* solid Nb(NEt2)5, molecules packed in space group P1, Z(primitive) = 3: rev-vdW-DF2 (remark: this method missed its lab check on differences between like compounds; this functional's sublimation energies depend on the pseudopotentials) sublimation energy excluding zero-point and thermal contributions 139.8 kJ/mol, heat of sublimation at 298 K (approximated as static energy − 2RT) 134.8 kJ/mol, rigid-molecule static sublimation energy (in-crystal molecular geometry) 145.1 kJ/mol, single-molecule energy change on optimisation in vacuo from the solid-state geometry -5.3 kJ/mol
* solid Bi(OtBu)3, molecules packed in space group P63, Z(primitive) = 6: PBE0-D4//rev-vdW-DF2 (remark: the same calculation in rev-vdW-DF2 missed its lab check on differences between like compounds) sublimation energy excluding zero-point and thermal contributions 111.2 kJ/mol, molar sublimation enthalpy Δ_subH_m(298 K) 106.3 kJ/mol, D4 dispersion contribution to the static sublimation energy 111.5 kJ/mol
* solid Al(C12H28NSi2)2(Me) (C12H28NSi2 has SMILES CC(C)(C)C(=C[Si](C)(C)C)[N-][Si](C)(C)C), molecular crystal, SG P21/c, 4 f.u./primitive cell: r2SCAN+rVV10//rev-vdW-DF2 (remark: the same calculation in rev-vdW-DF2 missed its lab check on differences between like compounds) sublimation energy excluding zero-point and thermal contributions 146.5 kJ/mol, heat of sublimation at 298 K (approximated as static energy − 2RT) 141.6 kJ/mol
* solid Gd(C11H20NO2)3 (C11H20NO2 has SMILES COCCN=C(C)C=C([O-])C(C)(C)C), molecular crystal, SG P21/c, 4 f.u./primitive cell: r2SCAN+rVV10//rev-vdW-DF2 (remark: the same calculation in rev-vdW-DF2 missed its lab check on differences between like compounds) sublimation energy excluding zero-point and thermal contributions 187.5 kJ/mol, heat of sublimation at 298 K (approximated as static energy − 2RT) 182.5 kJ/mol